First-principles data

Task: estimate the r2SCAN+rVV10 result for the (210) surface of Ga3AlSb4 (P-43m) (ending in half a plane of Sb over 2 Ga, from the bulk band edges).
Answer: electron affinity χ 3.9 eV

Q: What does r2SCAN+U give for a (001) slab of α-MnMoO4-type CrVO4 (C2/m, no. 12) (O (out of CrO) termination above V, from the bulk band edges)?
A: The electron affinity χ is 5.5 eV.